Ge6SSe2Te3 (space group C2/m) / DFT (PBE) / cell volume per atom 24 Å³ per atom
InAl2As3 (space group No. 156), on the lattice of GaAl2As3 / DFT (PBEsol) / B_0 90 GPa
Sc2GaAlO6 (space group No. 8), -0.5% uniaxial strain along [100] / MACE-MPA-0 (machine-learned potential) / cell volume per atom 11 Å³ per atom
Sb2Se2Te (space group R-3m), +1% biaxial strain in the (0001) plane / PBE+D3(BJ) / cell length a 4.150 Å / unit cell dimension c 28.26 Å / mass density 6.252 g/cm^3 / mean distance to the closest neighbouring atom 2.890 Å / shortest Sb–X distance (X in the first shell) 2.827 Å / maximum first-shell Sb–neighbour separation r_max 3.141 Å; vs experiment: unstrained Sb2Se2Te (hexagonal, R-3m): a = 4.12, c = 29.5 Å (single crystal, approximate, end of single-phase solid solution range)
Hf4ZrTa5Si6 (space group No. 143), +3.6% biaxial strain in the (0001) plane, other dimensions held / DFT (PBEsol) / calculated band gap 0.0 eV
VFeBr6, sheet / r2SCAN meta-GGA / maximum site-projected spin moment 3.846 μB
epsilon-ZrH2 / DFT (PBEsol) / cell length a 3.517 Å / unit cell dimension c 4.332 Å / mass density 5.779 g/cm^3 / mean distance to the closest neighbouring atom 2.065 Å; vs experiment: a = 3.52, c = 4.45 Å (tetragonal), density = 5.62 g/cm³ (tetragonal, 298 K)
WS2, two-dimensional structure, +2% biaxial strain in its plane / Stillinger-Weber (force field) / total energy per atom referenced to zero strain 10.37 meV per atom / mean in-plane stress (σ_xx + σ_yy)/2 (negative in compression) 2.831 N/m
NaCl-type SrO / PBE+D3 / m_h* (harmonic average over directions) 0.830 m0 / modulus of rigidity (Hill average) 58.99 GPa / modulus of elasticity (Hill average) 144.7 GPa / second-order elastic constant C11 178.3 GPa / second-order elastic constant C12 43.20 GPa; vs experiment: shear modulus = 58.72 GPa (rock salt, single crystal, 300 K, Hill average from single-crystal constants, ultrasonic pulse), Young's modulus = 142.3 GPa (300 K, Hill average of single-crystal elastic constants), C11 = 160.1 GPa (cubic, single crystal, 300 K), C12 = 45 GPa
CuHgCl4 (space group P-4m2) / PBE+D3(BJ) / maximum site-projected spin moment 0.515 μB
LaPt3Ga2 (space group P6/mmm), +3% biaxial strain in the (0001) plane / MACE-MPA-0 (machine-learned potential) / total energy per atom referenced to zero strain 21.20 meV per atom / mean in-plane stress (negative in compression) 5.602 GPa
NbWSe4 (space group P-3m1) / GFN1-xTB (tight binding) / cell volume per atom 18 Å³ per atom